First-principles data

| formula | space group | system | experiment | theory | remark | calculated band gap [eV] |
|---|---|---|---|---|---|---|
| ordered Mg0.25Cd0.5Zn0.25O | Cmmm | - | - | BLYP+D3 | doubtful: so small a gap may close between the k-points | 0.0 |
| (100) Ag2Pt5Mg surface | I4/mmm | 9.8-Å-thick slab | - | HSE06 | - | 0.0 |
| (10-10) LaBaTe2 surface | R-3m | 5.4-Å-thick slab | - | HSE06 | - | 0.0 |
| NiAuSnSb | P3m1 | (11-20) surface, 10.3 Å film | - | HSE06 | - | 0.0 |
| AgPt | - | (10-11) film, film thickness ca. 9 Å, Miller–Bravais indices {20-21} in the hexagonal parent, Cu substitution at the outermost Ag positions | - | HSE06 | - | 0.0 |
| (100) FeKAs surface | P4/nmm | 9.6-Å-thick slab | - | PBEsol | - | 0.0 |
| PbSn3Si2 | I-4m2 | - | - | N12-SX | - | 0.0 |
| (110) ZnPdLa3 surface | C2/m | 10.4-Å-thick slab | - | HSE06 | - | 0.0 |
| Pt5Ag4 | I4/mmm | - | - | HSE06 | - | 0.0 |
| Rh2Ir | - | (001) film, roughly 11 Å in thickness, outermost Ir sites occupied by Pt | - | r²SCAN | - | 0.0 |
| (110) In4Ti5 surface | I4/mmm | 21.4-Å-thick slab | - | HSE06 | - | 0.0 |
| (010) Pt2La3Ge4 surface | C2/m | 4.3-Å-thick slab | - | HSE12s | - | 0.0 |
| (100) In6Mg2Sr surface | Immm | 4.4-Å-thick slab | - | WC | - | 0.0 |
| (101) Mo3VTa2 surface | P4/mmm | 9.0-Å-thick slab | - | r²SCAN | - | 0.0 |
| Sn2AgLa2 | - | (100) film, approximately 8 Å thick, indexed in the ordered unit cell, with Y on the outermost La sites | - | HSE06 | - | 0.0 |
| Ti7ScAs8 | Cm | - | - | PBEsol | - | 0.0 |
| Sn2NbS4Se2 | C2/m | sheet, 2-layer | - | TM | - | 0.0 |
| Sc6Zn7 | R-3m | - | - | HSE06 | - | 0.0 |
| AlZnTi6 | Pm-3 | - | - | PBEsol+DMFT | - | 0.0 |
| cesium pentafluoroaluminate (Cs2AlF5) | P4/mmm | - | - | HSE06 | - | 7.7 |
| (110) Fe5O8 surface | C2/m | 4.8-Å-thick slab | - | HISS | - | 1.7 |
| (100) NiCaSiGe2 surface | I4mm | 8.4-Å-thick slab | - | HSE06 | - | 0.0 |
| Mg6S5Se | C2/m | - | - | PBEsol | - | 2.5 |
| (001) VSiO3 surface | C2/c | 7.4-Å-thick slab | - | HSE06 | not the ground state | 0.3 |
| (100) CuTi2H2 surface | I4/mmm | 7.8-Å-thick slab | - | HSE06 | - | 0.0 |
| w-boron arsenide | - | - | BAs (zincblende, F-43m): band gap = 1.82 eV | WC | - | 1.1 |
| (11-20) NbRbCl6 surface | R-3m | 9.6-Å-thick slab | - | r²SCAN | - | 2.5 |
| SbGaS2Te | Cc | - | - | HSE06 | - | 1.6 |
| In2AuPd | P4/mmm | - | - | BEEF-vdW | - | 0.0 |
| CuTiZr2 | - | (110) film, thickness: approx. 11 Å | - | HSE06 | - | 0.0 |
| AlGaGe | F-43m | - | - | HSE06 | - | 0.0 |
| Cd2SnGeAs4 | I-42m | (100) surface, 14.7 Å film | - | GAM | doubtful: the gap is so narrow that the bands may be crossed or inverted | 0.1 |